First-principles data

1. amorphous InGaZnO4 of low density (4.75 g/cm³), Zn atom (with a share of the trapped electrons; neighbours O at 1.92 and 2.02 Å; nearest metal Zn at 2.32 Å; 4.16 Å from the defect) at interstitial H (charge -1; as a hydroxyl; nearest metals Zn at 2.4 Å, Zn at 2.4 Å, Zn at 2.5 Å, Zn at 2.5 Å and Ga at 2.6 Å): LAK on r2SCAN geometries (remark: such values missed their lab check; a learned potential made the glass; it may ionize in a larger cell; metals trap two of the electrons, and in HSE06 such forms are almost never as stable as charge +1) ⁶⁷Zn quadrupolar coupling constant C_Q 40.3 MHz, asymmetry η_Q of the quadrupole coupling tensor 0.55